First-principles data

Q: What does HSE give for HfZrO2Se2 in P21, monoclinic?
A: The calculated bandgap energy is 3.02 eV.